Calculated properties

formula, symmetry, system, method, remark, result
CaMg2, P63/mmc, -, WC, -, DOS within ~0.4 eV of E_F 0.658 states/eV per atom
Hf2CN, R-3m, "neutral C-on-N antisite, supercell size: 28 atoms", GGA-PBE, -, DOS within ~0.4 eV of E_F 0.223 states/eV per atom
CuSb2GaTe5, P3m1, "I-on-Te substitution (site 5 of 5), on 1 of 20 sublattice sites", DFT-LDA, -, DOS within ~0.4 eV of E_F 0.333 states/eV per atom
Al2NP, R-3m, -, GGA-PBE, -, DOS within ~0.4 eV of E_F 0.189 states/eV per atom
Hf2Ti5N7, P-1, -, r2SCAN+SOC, -, DOS within ~0.4 eV of E_F 0.384 states/eV per atom
PbSiGe2, P-4m2, -, DFT-LDA, -, DOS within ~0.4 eV of E_F 0.080 states/eV per atom
ZnAl3C3, R3m, "neutral interstitial N atom, supercell size: 28 atoms", GGA-PBE, -, DOS within ~0.4 eV of E_F 0.218 states/eV per atom
Ti2Ga, P63/mmc, "Zn-on-Ga substitution, on 1 of 12 sublattice sites", r2SCAN+SOC, -, DOS within ~0.4 eV of E_F 1.004 states/eV per atom
Ba2Ag2PBi, P-6m2, "Cs-on-Ba substitution, doped with 25% cesium", GGA-PBEsol, -, DOS within ~0.4 eV of E_F 0.206 states/eV per atom
Sn4Bi2Se7, C2/m, -, GGA-PBE, "doubtful: the average over energy may be far from the value at the Fermi level itself, and can even change the other way", DOS within ~0.4 eV of E_F 0.156 states/eV per atom
ordered Sn0.5Ge0.5, Fmmm, -, MS2, -, DOS within ~0.4 eV of E_F 0.369 states/eV per atom
C14 YOs2, P63/mmc, "Hf-on-Y substitution, doped with 25% hafnium", DFT-LDA, -, DOS within ~0.4 eV of E_F 0.935 states/eV per atom
TiTaSi4, F222, -, GGA-PBEsol, -, DOS within ~0.4 eV of E_F 0.283 states/eV per atom
Zr2AlAsTe2, P-4m2, "Pb-on-Al substitution, on 1 of 4 sublattice sites", GGA-PBE, -, DOS within ~0.4 eV of E_F 0.296 states/eV per atom
SrSi6, Cmcm, -, GGA-PBE, -, DOS within ~0.4 eV of E_F 0.261 states/eV per atom
Cs2HgGeCl6, Amm2, "neutral Cs interstitial, 30-atom cell", GGA-PBEsol, -, DOS within ~0.4 eV of E_F 0.054 states/eV per atom
TiTa2NbAl12, Pmmm, "neutral Al-on-Ta antisite, 32-atom cell", SCAN, -, DOS within ~0.4 eV of E_F 0.286 states/eV per atom
Ag6SnSb, Pmm2, "neutral Ag vacancy (site 1 of 4), 32-atom cell", GGA-PBE, -, DOS within ~0.4 eV of E_F 0.288 states/eV per atom
Mg2Ag, I4/mmm, "Sn-on-Mg substitution, on 1 of 18 sublattice sites", GGA-PBE, doubtful, DOS within ~0.4 eV of E_F 0.281 states/eV per atom
WRu, P-6m2, "neutral Ru-on-W antisite, supercell size: 36 atoms", r²SCAN, -, DOS within ~0.4 eV of E_F 0.801 states/eV per atom
YCuAs2, P4/nmm, "Ga-on-As substitution (4-fold site), on 1 of 16 sublattice sites", GGA-PBE, -, DOS within ~0.4 eV of E_F 0.281 states/eV per atom
RuPt4, I4/mmm, -, GGA-PBE, -, DOS within ~0.4 eV of E_F 1.288 states/eV per atom
Ru2CoNi, Pmmm, "Fe-on-Ru substitution, doped with 25% iron", GGA-PBEsol, -, DOS within ~0.4 eV of E_F 1.330 states/eV per atom; DOS spin polarization near E_F -2.41 %; total spin moment m_s of the cell 4.497 Bohr magnetons; maximum local spin moment 2.320 Bohr magnetons
1T-PtSe2, P-3m1, "Bi substituting for Se, 1 in 18", optB88-vdW, doubtful, DOS within ~0.4 eV of E_F 0.255 states/eV per atom